DFT results

RPBE gives the F<sub>2</sub>/NiAl(110) adsorption system with a bare substrate (coverage 1.08 per nm², reacted: split into 2 × F (on Al), 1 F-F bond opened) (remark: the same calculation in r2SCAN+rVV10 missed its lab check) a reactive adsorption energy relative to the gas-phase molecule (negative = exothermic) of -6.82 eV.
DFT (r2SCAN) predicts that a Ga atom (bonded to 5 O; 3.18 Å from the defect) at an O vacancy holding one H (charge +1; as H on metal; the missing O was bonded to 2 In and 1 Ga; nearest metals In at 2.0 Å, In at 2.4 Å, Ga at 2.4 Å, Ga at 3.2 Å and Zn at 3.5 Å) in amorphous In-Ga-Zn-O (In:Ga:Zn = 3:1:2) (remark: such values missed their lab check; a learned potential made the glass) has a quadrupole interaction constant C_Q of the ⁷¹Ga nucleus of -18.6 MHz and an asymmetry parameter η of the electric field gradient tensor of 0.74.
HSE06 (partly with r2SCAN force constants) + T-matrix and Boltzmann transport gives the Mg interstitial in β-silicon nitride (space group P6<sub>3</sub>/m) (q = +2, n<sub>def</sub> = 1 × 10²⁰ cm⁻³, no scattering by free carriers) (remark: the same calculation in r2SCAN missed its lab check on dopants that give free carriers; the defect's scattering is probably a little low; this method makes the pure crystal's conductivity far too high; rough, as an atom is too loosely held to be harmonic) an in-plane (⊥ c) lattice thermal conductivity at 300 K of 104 W/(m K) and a lattice thermal conductivity along the c axis at 300 K of 227 W/(m K).
scalar-relativistic LDA gives an isolated system of one neutral chlorine atom and one neutral tin atom (lowest-lying state found, classical elastic scattering, repulsive part of the interaction, vs. relative kinetic energy) (remark: not checked against measurements) a diffusion cross-section Q⁽¹⁾ at E = 100 eV of 4.27 Å², a diffusion cross-section Q⁽¹⁾ at E = 300 eV of 2.55 Å², a diffusion cross-section Q⁽¹⁾ at E = 1000 eV of 1.34 Å² and a diffusion cross-section Q⁽¹⁾ at E = 3000 eV of 0.650 Å².
r2SCAN on r2SCAN+rVV10 geometries gives the reaction Hf-N + H2O → Hf-OH + H-N of one molecule with one Hf-N bond in vitreous Hf<sub>2</sub>Si<sub>2</sub>O<sub>5</sub>N<sub>2</sub> (a 2.08 Å bond chosen as representative, with 5 O and 2 N on the attacked Hf and 1 Si and 2 Hf on the leaving N, whose other bonds make 106° and 122° with it) (remark: barely checked against measurements; a learned potential made the glass; other bonds change too; probably about 0.2 eV too low, to judge by coupled cluster on molecules; the search is unsure in glasses with a metal; the attacked bond doesn't fully break) a TS energy (relative to the isolated molecule and bare glass) of 1.06 eV.
r2SCAN with spin–orbit coupling + Boltzmann transport with a constant mean free path gives dihafnium silicide (Hf<sub>2</sub>Si) (space group I4/mcm) (r2SCAN-relaxed structure) (remark: not checked against measurements) a three-axis average of the transverse orbital MR at a field-mean free path product of 100 T nm of 2.2 %, a three-axis average of the transverse orbital MR at a field-mean free path product of 1000 T nm of 63 %, a relative resistivity change from orbital motion in a longitudinal magnetic field, averaged over three axes at Bℓ = 100 T nm of 0.83 % and a relative resistivity change from orbital motion in a longitudinal magnetic field, averaged over three axes at Bℓ = 1000 T nm of 15 %.
DD-r2SCAN gives an O vacancy defect next to Li substituting for Zn in IGZO (InGaZnO<sub>4</sub>) (space group P2/m) (ordered cation arrangement, at the O site with 3 In and 1 Zn nearest neighbours, mean distance 2.12 Å, net magnetization 0 μB in charge state +1 and 1 μB in charge state 0, metastable structure in charge state +1) (remark: one charge is never the lowest (negative U); from an extrapolated curve; such values missed their lab check) a Franck–Condon shift d<sub>FC</sub> in charge state 0, from the geometry of charge state +1 of 0.92 eV and a Huang–Rhys factor in charge state 0, starting from the geometry of charge state +1 of 36.
hybrid DFT (HSE06) predicts that amorphous In<sub>2</sub>O<sub>3</sub> containing an H_i defect (180-atom model no. 2) (remark: a learned potential made the glass; the activation energy is too high, to judge by measurements) has an effective long-range hopping barrier with the deepest site as energy zero, charge +1 of 1.36 eV.
r2SCAN with a full core hole predicts that an O atom (neighbours In at 2.16 Å (which has 5 O), In at 2.17 Å (6 O), In at 2.20 Å (6 O), In at 2.26 Å (6 O)) in amorphous In-Ga-Zn-O (In:Ga:Zn = 4:2:3) (defect-free quenched configuration #2, spectral broadening 1 eV, measured ZnO peak used as the energy calibration standard) (remark: not checked against measurements; a learned potential made the glass) has an O K-edge absorption cross section at the 1st of 2 peaks of 0.97 Mb and a cross section at the 2nd of 2 maxima in the O K-edge NEXAFS of 0.81 Mb.
DD-RSH-CAM predicts that Ru substituting for Mo in 3R-molybdenum disulfide (space group R3m) (remark: less sure for a partly filled d or f shell) has a charge-state transition level (0/+1) referenced to the VBM of 0.33 eV and a donor ionization energy (0/+1) of 1.05 eV.
ωB97M-V/SMD//B3LYP-D4 gives the aqueous cleavage of the Si-N bond of Si(NH2)2F-NHSiH3 (a cluster model of silicon nitride) by H2PO4⁻ (3 further explicit waters, etchant at 1 mol/L, associative path) (remark: this method missed its lab check) an electronic energy of the reactant complex relative to the isolated reactants of -43.6 kJ/mol, an electronic energy of TS1 (Si–O bond formation and H transfer) relative to the separated reactants of -41.1 kJ/mol, an electronic energy of the first intermediate (adduct) relative to the separated reactants of -106.3 kJ/mol, an electronic energy of the second transition state (hydrogen transfer) with respect to the isolated reactants of -63.9 kJ/mol and a ΔE<sub>elec</sub> of INT2 (adduct) vs. separated reactants of -89.4 kJ/mol.
CCSD(T)//ωB97X-D3(BJ) predicts that the Br-loss channel forming SiHI<sub>2</sub>⁻ in DEA to gaseous SiHBrI<sub>2</sub> (remark: not checked against measurements) has a minimum energy thermochemically required for the reaction at 0 K of 0.91 eV.